First-principles data

NaPb (Pm-3m)
functional: GGA-PBEsol
N(E) within ~0.2 eV of EF: 0.422 states/eV per atom
average band velocity magnitude at EF: 11.86 10⁵ m/s
arithmetic mean of the Voigt and Reuss shear moduli: 9.35 GPa
isotropic Young's modulus in the Voigt–Reuss–Hill (VRH) scheme: 25.14 GPa
elastic modulus C11: 29.54 GPa
elastic modulus C12: 25.53 GPa

B2 AuMg (Pm-3m)
functional: DFT-LDA
N(E) within ~0.2 eV of EF: 0.260 states/eV per atom
average band velocity magnitude at EF: 13.43 10⁵ m/s
Drude plasma energy ħω_p averaged over directions: 9.068 eV
bulk resistivity × MFP, directional mean: 8.569 10⁻¹⁶ Ω m²

face-centered cubic rhodium, at 7.5 GPa
functional: GGA-PBEsol
N(E) within ~0.2 eV of EF: 1.205 states/eV per atom
average band velocity magnitude at EF: 6.462 10⁵ m/s
temperature of fusion (T_fus): 2493 K
experimental value: Rh (fcc, Fm-3m) at ambient pressure: melting point = 2239 K

tetragonal Pt3CoGe2Si2 (P4mm)
functional: GGA-PBE
N(E) within ~0.2 eV of EF: 0.219 states/eV per atom

SbGaAs2 (P-4m2)
functional: WC
N(E) within ~0.2 eV of EF: 0.480 states/eV per atom
average band velocity magnitude at EF: 5.397 10⁵ m/s

tetragonal Pd3Pt3Fe2 (P4mm)
functional: GGA-PBEsol
N(E) within ~0.2 eV of EF: 1.064 states/eV per atom
degree of spin polarisation around EF: -42.11 %
max. atomic spin moment ms: 3.212 μB

stannite-type copper manganese tin sulfide, (100) in-plane biaxial strain of +1.5%, no out-of-plane cell relaxation
functional: GGA-PBE
remark: doubtful
N(E) within ~0.2 eV of EF: 0.109 states/eV per atom
degree of spin polarisation around EF: 18.97 %

hexagonal MoWP2I2 (P-6m2), at 6 GPa
functional: DFT-LDA
N(E) within ~0.2 eV of EF: 0.481 states/eV per atom

hexagonal MoTiSe4 (P-6m2), under uniaxial strain of +0.75% in the [0001] direction
functional: DFT-LDA
N(E) within ~0.2 eV of EF: 0.231 states/eV per atom

Pd3IrPt2Ge3 (Pm), +3% biaxial strain in the (010) plane
functional: GGA-PBE
N(E) within ~0.2 eV of EF: 0.377 states/eV per atom

TiHfSe4, freestanding sheet
functional: AM05
remark: doubtful
N(E) within ~0.2 eV of EF: 0.178 states/eV per atom

hexagonal TaWSe2Te2 (P-6m2), +1.6% uniaxial deformation along [1-100], cell otherwise fixed
functional: vdW-DF-C09
N(E) within ~0.2 eV of EF: 0.545 states/eV per atom

orthorhombic ZnMn2S3 (Immm), under uniaxial strain of +3% in the [001] direction
functional: GGA-PBEsol
remark: not the ground state
N(E) within ~0.2 eV of EF: 0.534 states/eV per atom
degree of spin polarisation around EF: -16.86 %
max. atomic spin moment ms: 3.813 μB
elastic strain energy: 4.441 meV/atom
uniaxial stress (+ tensile, − compressive): 3.067 GPa

AlB2-type yttrium diboride, under uniaxial strain of +1.5% in the [1-100] direction
functional: GGA-PBEsol
N(E) within ~0.2 eV of EF: 0.319 states/eV per atom
average band velocity magnitude at EF: 6.117 10⁵ m/s
elastic strain energy: 2.746 meV/atom
uniaxial stress (+ tensile, − compressive): 5.246 GPa

TaZrC (P3m1), on the lattice of TaVC
functional: GGA-PBEsol
N(E) within ~0.2 eV of EF: 0.591 states/eV per atom
average band velocity magnitude at EF: 4.089 10⁵ m/s

WNb3S4Se4, freestanding sheet, +3% in-plane uniaxial strain perpendicular to the shortest lattice vector
functional: WC
N(E) within ~0.2 eV of EF: 0.629 states/eV per atom

orthorhombic Nb2TaC3 (Amm2), same cell size and shape as TaNb2N3
functional: optB88-vdW
N(E) within ~0.2 eV of EF: 0.727 states/eV per atom

monoclinic VCr2As2I2 (C2/m), under uniaxial strain of +1.6% in the [001] direction
functional: GGA-PBEsol
N(E) within ~0.2 eV of EF: 0.363 states/eV per atom
degree of spin polarisation around EF: 48.64 %
max. atomic spin moment ms: 2.938 μB
elastic strain energy: 0.637 meV/atom
uniaxial stress (+ tensile, − compressive): 0.617 GPa

γ-titanium aluminide
functional: GGA-PBEsol
N(E) within ~0.2 eV of EF: 0.890 states/eV per atom
average band velocity magnitude at EF: 3.754 10⁵ m/s

monoclinic PdIrGeSi (Pm), (100) plane strained biaxially by +2.4%
functional: r²SCAN
N(E) within ~0.2 eV of EF: 0.149 states/eV per atom

hexagonal AlCrTi4N2 (P-6m2), under uniaxial strain of +0.5% in the [0001] direction
functional: GGA-PBEsol
N(E) within ~0.2 eV of EF: 0.696 states/eV per atom
degree of spin polarisation around EF: -5.04 %
max. atomic spin moment ms: 2.145 μB
elastic strain energy: 0.258 meV/atom
uniaxial stress (+ tensile, − compressive): 1.405 GPa

L11 PtPd (R-3m), -3% biaxial strain in the (0001) plane, other dimensions held
functional: GGA-PBEsol
N(E) within ~0.2 eV of EF: 1.663 states/eV per atom
average band velocity magnitude at EF: 3.790 10⁵ m/s
elastic strain energy: 52.76 meV/atom
mean in-plane stress σ∥ (positive = tensile): -21.08 GPa

trigonal Zn3SiS (P3m1)
functional: revPBE
N(E) within ~0.2 eV of EF: 0.170 states/eV per atom

rhombohedral Co2CrTiSb2 (R3m), under uniaxial strain of +1% in the [11-20] direction
functional: vdW-DF
N(E) within ~0.2 eV of EF: 0.518 states/eV per atom
degree of spin polarisation around EF: 99.77 %
max. atomic spin moment ms: 2.469 μB